Crystal  Space group  Functional  Computed widest gap near the Fermi level [eV]  Computed gap between filled and empty levels [eV]
CaScCuS₂Te  Cmcm, no. 63  r2SCAN+SOC  0.300  0.300